DFT results

With r²SCAN, we obtain for a thin film exposing the (11-20) face of HfAgZn (approx. thickness 9 Å, Au instead of the outermost Ag) a near-Fermi-level density of states (DOS, window half-width ≈ 0.2 eV) of 0.881 states/eV per atom.
Calculations on the η-AuSn4(010) surface (Ccce) (film 5.9 angstroms in thickness) with PBEsol (remark: doubtful) yield a near-Fermi-level density of states (DOS, window half-width ≈ 0.2 eV) of 0.531 states/eV per atom.
With r²SCAN+D3(BJ), we obtain for the neutral S vacancy (V_S) (site 1 of 3) in Pt2S3 (platinum sesquisulfide) (R-3m) (30-atom host supercell) an average nearest-neighbor outward relaxation at the defect site of -0.002 angstrom and a largest displacement magnitude among host-lattice atoms of 0.068 angstrom.
Calculations on a Sc dopant on a Pu site (Sc_Pu) in PuRuB4 (Cmmm) (1 in every 4 substituted) with PBEsol (remark: not the ground state) yield a near-Fermi-level density of states (DOS, window half-width ≈ 0.4 eV) of 0.705 states/eV per atom, a spin polarisation near the Fermi level of 63.17 %, a total spin magnetic moment of the cell of 13.37 μB and a largest local magnetic moment (spin contribution) of 4.077 μB.
With optB86b-vdW, we obtain for Tl substituting for Al (12-fold site) in ScMn4Al8 (C2/m) (1 in 16) a near-Fermi-level density of states (DOS, window half-width ≈ 0.4 eV) of 0.699 states/eV per atom.
Calculations on a Te dopant on a Se site (Te_Se) (site 2 of 3) in SnPSe3 (P2_1/c) (1 in every 24 substituted) with optB88-vdW (remark: doubtful: it includes the strain energy of another functional's geometry) yield a substitution energy of 0.4 eV.
Calculations on LuCuO3 (R-3c) with LDA+U yield a near-Fermi-level density of states (DOS, window half-width ≈ 0.4 eV) of 0.262 states/eV per atom.
Calculations on RbZnI3 (C2/m) with LDA yield a calculated Eg (direct) of 3.028 eV.
Calculations on a Br dopant on a Se site (Br_Se) (site 1 of 3) in La3CuSnSe7 (P6_3) (1 in every 14 substituted) with HSE06 (remark: doubtful: the run may have ended in a false, metastable or unconverged electronic or spin state) yield a calculated width of the largest electronic gap close to EF of 0.877 eV, a calculated energy gap between occupied and unoccupied states of 0.000 eV, a total spin magnetic moment of the cell of 0.250 μB and a largest local magnetic moment (spin contribution) of 0.063 μB.
Calculations on Cd substituting for Au in Ni2AuSn4 (R-3m) (1 in 4) with PBEsol yield a near-Fermi-level density of states (DOS, window half-width ≈ 0.4 eV) of 0.389 states/eV per atom.
Calculations on RhCo (P4mm) with PBEsol yield a V/N of 12 Å3/atom.
Calculations on Ba2Y2Bi2S (I4/mmm) with rev-vdW-DF2 (remark: doubtful: it includes the strain energy of another functional's geometry) yield an enthalpy of formation of -1.3 eV atom⁻¹.
Calculations on Cs2Na2Tl2BiSb (Pm) with PET-MAD-S 1.6 (machine-learned potential) yield a mixing energy relative to CsNaTlBi and CsNaTlSb in the R3m structure of -0.041 meV/atom.
Calculations on Hf2TiRu4Al (Pmmm) with LDA yield a near-Fermi-level density of states (DOS, window half-width ≈ 0.4 eV) of 0.374 states/eV per atom.
With r²SCAN, we obtain for a S dopant on an O site (S_O) (site 2 of 5) in Y3WO7 (C222_1) (1 in every 28 substituted) a substitution energy of 4.1 eV.
Calculations on a vanadium dopant on a W site (site 1 of 5) in TaW5Mo (Fmm2) (doped with 5% vanadium) with r²SCAN yield a near-Fermi-level density of states (DOS, window half-width ≈ 0.4 eV) of 0.430 states/eV per atom.
With r²SCAN, we obtain for YZr3 (P6_3/mmc) a unit cell dimension a of 6.698 angstrom, a c-axis length of 5.225 angstrom, a density of 5.931 g/cm^3, a nearest-neighbor distance averaged over all atoms of 3.230 angstrom and a minimum distance between any two atoms of 3.209 angstrom.
With v2-sregTM, we obtain for the PdIn2(100) surface (I4/mcm) (film 6.5 angstroms in thickness) an electron work function of 4.1 eV.
With r²SCAN, we obtain for a Sb dopant on a Mo site (Sb_Mo) in α-molybdenum diboride (P6/mmm) (1 in every 18 substituted) a near-Fermi-level density of states (DOS, window half-width ≈ 0.4 eV) of 0.454 states/eV per atom.
Calculations on a neutral interstitial Li atom (Li_i) in CdZn7S6Te2 (Cm) (32-atom host supercell) with EV93 yield a calculated width of the largest electronic gap close to EF of 1.352 eV and a calculated energy gap between occupied and unoccupied states of 0.000 eV.
Calculations on Be3Zn3SiGe5As12 (C2) with PBEsol yield an electron effective mass m* of 0.18 mₑ.
With HSE06, we obtain for an I dopant on a Se site (I_Se) (4-fold site) in CsCeCdSe3 (Cmcm) (1 in every 18 substituted) a total spin magnetic moment of the cell of 7 μB and a largest local magnetic moment (spin contribution) of 0.995 μB.
With r²SCAN, we obtain for Pd2In3 (P4/mbm) a V/N of 19 Å3/atom.
Calculations on a thin film exposing the (101) face of Nb2Co (approx. thickness 10 Å, Fe instead of the outermost Co) with r²SCAN yield an electron work function of 4.2 eV.
Calculations on a neutral W antisite on the Nb site (W_Nb) in NbW2 (P-3m1) (36-atom host supercell) with HSE06 yield a near-Fermi-level density of states (DOS, window half-width ≈ 0.4 eV) of 0.386 states/eV per atom.
Calculations on RaZnPF (P4/nmm) with PBEsol yield a V/N of 21 Å3/atom.
Calculations on the LaAg2Zn(10-10) surface (R-3m) (film 7.9 angstroms in thickness) with HSE06 (remark: doubtful: it includes the strain energy of another functional's geometry) yield a surface energy σ of 0.8 J/m^2.
Calculations on CaHf2Ir2 (Fmmm) with PBEsol yield a V/N of 21 Å3/atom.
Calculations on the Sc2Cu2Bi(101) surface (P4/mbm) (film 10.0 angstroms in thickness) with HSE06 yield an electron work function of 3.3 eV.
With r²SCAN+SOC, we obtain for the (101) surface of W3RuIr2 (P4/mmm) (10.7 Å film) an electron work function of 4.6 eV.
Calculations on the Co2Cu2Al(001) surface (I4/mmm) (film 14.2 angstroms in thickness) with HSE06 yield a calculated band gap of 0.0 eV.
Calculations on a (110) film of Ta5Nb4Pt (about 9 Å thick ({110} on the underlying cubic axes), with Zr for the outermost Nb) with HSE06 yield an electron work function of 4.4 eV.